Simulation summary

Mg₂Cu [No. 164], in the Al₂Cu lattice | r²SCAN | mean nearest-neighbour (NN) spacing 2.577 Å | average Mg-site bond length (12 nearest neighbors) 2.781 Å
K₂SF₂Cl₄ [No. 139] | HSE06 | ΔH_f -1.32 eV/atom
carbon dioxide [No. 136], at 8 GPa | HSE06+D3 | CBM effective mass 0.77 m₀
ScInGaNiO₆ [No. 146] | LDA | average DOS within approximately ±0.2 eV of the Fermi level 0.454 states/eV per atom | spin polarization ratio near the Fermi energy 99.95 % | largest single-site spin moment (m_max) 0.695 Bohr magnetons
potassium aluminate [No. 194] | HSE06 | computed bandgap energy 6.32 eV
Cd₄Pd₆SnPb [No. 12] | PET-OMat-S (machine-learned potential) | lowest zone-centre optic mode frequency (negative when imaginary) 43.44 1/cm
La₂Pt₈NiPd [No. 191], -1% (101̄0) biaxial strain | HSEsol | average DOS within approximately ±0.4 eV of the Fermi level 0.537 states/eV per atom
TiW₃CN₃ [No. 156] | RPA@r2SCAN | ΔH_f -0.36 eV/atom
CuFeBi [No. 129] | rVV10 | mean atomic volume 18.2 A^3/atom
Zr2V2B3 [C2/m] | PBEsol | mean atomic volume 13.3 A^3/atom
NaFeAlH₆ [No. 149], -1.5% (0001) biaxial strain | HSE06 | computed minimum direct band gap 3.586 eV | strain-induced change in total energy 2.369 meV/atom | mean in-plane stress σ_∥ (positive = tensile) -2.741 GPa
HfTiNbSn [P4mm], -1.6% biaxial strain in the (001) plane | r²SCAN | mean atomic volume 19.2 A^3/atom